First-principles data

Sb2Ga2SSe5 (P-3m1), +1% uniaxial strain along [11-20] by HSE12s -> electronic DOS in a window of about ±0.2 eV centered on the Fermi energy 0.104 states/eV per atom
orthorhombic MnFe3 (Pmma), +4.5% uniaxial strain along [100] by DFT-PBEsol -> electronic DOS in a window of about ±0.2 eV centered on the Fermi energy 1.119 states/eV per atom, spin polarization ratio near the Fermi energy 48.24 %, largest on-site spin moment 2.225 μB, strain energy per atom 18.48 meV per atom, stress along the uniaxial loading direction (positive for tension) 12.13 GPa
monoclinic ordered AgTaSe2.5S0.5 (Cm), +1% uniaxial strain along [010] by DFT-r2SCAN -> electronic DOS in a window of about ±0.2 eV centered on the Fermi energy 0.023 states/eV per atom, strain energy per atom 0.847 meV per atom, stress along the uniaxial loading direction (positive for tension) 1.347 GPa
rhombohedral IrCo2AgAl4 (R-3m) by DFT-PBEsol -> electronic DOS in a window of about ±0.2 eV centered on the Fermi energy 0.646 states/eV per atom
Ti5Rh (C2/m), +1.12% shear strain between [001] and [010] by DFT-r2SCAN -> electronic DOS in a window of about ±0.2 eV centered on the Fermi energy 1.331 states/eV per atom, strain energy per atom 0.417 meV per atom, shear stress τ 0.739 GPa
orthorhombic ReMoSe4 (Cmmm) by DFT (LDA) -> electronic DOS in a window of about ±0.2 eV centered on the Fermi energy 0.715 states/eV per atom
monoclinic Ni3Au3Sn2 (Pm), +0.8% biaxial strain in the (001) plane by vdW-DF-cx -> electronic DOS in a window of about ±0.2 eV centered on the Fermi energy 0.542 states/eV per atom
monoclinic CoNi5 (P2/m) by PBEsol+SOC -> electronic DOS in a window of about ±0.2 eV centered on the Fermi energy 1.383 states/eV per atom, largest on-site spin moment 1.688 μB, largest absolute orbital contribution to an atom's magnetic moment 0.071 μB
tetragonal Ni3Bi (I4/mmm) by DFT-r2SCAN -> electronic DOS in a window of about ±0.2 eV centered on the Fermi energy 0.834 states/eV per atom, Fermi-surface average of vF 3.551 10⁵ m/s, G_VRH 35.75 GPa, Young's modulus (Voigt–Reuss–Hill average) 99.68 GPa, elastic stiffness coefficient c11 207.8 GPa, elastic stiffness coefficient c12 128.0 GPa
hexagonal URhIn (P-62m), +0.5% biaxial strain in the (0001) plane by DFT-r2SCAN -> electronic DOS in a window of about ±0.2 eV centered on the Fermi energy 1.169 states/eV per atom, spin polarization ratio near the Fermi energy 38.71 %, largest on-site spin moment 2.273 μB
monoclinic Pd4Au5 (C2/m) by HSEsol -> electronic DOS in a window of about ±0.2 eV centered on the Fermi energy 0.230 states/eV per atom
PuSn3 (Pm-3m) by PBEsol+SOC (remark: not the ground state) -> electronic DOS in a window of about ±0.2 eV centered on the Fermi energy 1.520 states/eV per atom, largest on-site spin moment 4.683 μB, largest absolute orbital contribution to an atom's magnetic moment 2.126 μB
RhAl2Cu2 (P4/m), -1.5% biaxial strain in the (001) plane, other dimensions held by DFT-PBEsol -> electronic DOS in a window of about ±0.2 eV centered on the Fermi energy 0.401 states/eV per atom
rhombohedral Bi3Se4 (R-3m), +2% uniaxial strain along [0001], other dimensions held by DFT (LDA) -> electronic DOS in a window of about ±0.2 eV centered on the Fermi energy 0.375 states/eV per atom
orthorhombic BaSr4La (Amm2) by BEEF-vdW -> electronic DOS in a window of about ±0.2 eV centered on the Fermi energy 1.847 states/eV per atom
VPtS4 (P2/m), on the lattice of NbPtS4 by rev-vdW-DF2 -> electronic DOS in a window of about ±0.2 eV centered on the Fermi energy 0.440 states/eV per atom, spin polarization ratio near the Fermi energy 84.27 %, largest on-site spin moment 1.098 μB